PBE gives GaHgP2Zn (P2/m) (lattice fixed to that of HgZnGaAs2) a mean nearest-neighbor separation of 2.633 Å and an avg. NN distance at the P site (5 neighbors) of 2.638 Å.
PBEsol predicts that AlGa5P6 (Cm) (strained +1.5% in shear between [001] and [010]) has a calculated E_gap of 1.42 eV.
SevenNet-l3i5 (machine-learned potential) predicts that Cd2MgO6Zn3 (Cm) ((100) in-plane biaxial strain of -2%) has a V/N of 13.5 Å³/atom.
PBE predicts that HfNi5 (F-43m) (+3% uniaxial strain along [110], other dimensions held) has a mean nearest-neighbor separation of 2.492 Å, a smallest first-neighbour distance of nickel of 2.351 Å and a maximum distance from Ni to its first-shell neighbors of 2.947 Å.